DFT results

Compound & Case & Method & Remark & Result \\
\hline
HBr on α-quartz SiO₂(101̄0) with 7.6 vicinal OH nm⁻² & coverage 0.76 per nm², intact & r2SCAN+rVV10 & - & shortest H···O hydrogen-bond distance (adsorbate Br-H donor) 1.63 Å; largest Δd(Br-H) on adsorption 0.062 Å \\
acetic acid adsorbed on AlN(10-10), with one OH on each top Al and one H on each top N & coverage 1.08 per nm², intact & r2SCAN+rVV10 & the surface is metastable, as it has a lower form & shortest hydrogen bond (O-H···O), adsorbate H to acceptor 1.59 Å; largest Δd(O-H) on adsorption 0.050 Å; largest Δd(C-O) on adsorption -0.043 Å; largest Δd(C-H) on adsorption 0.008 Å \\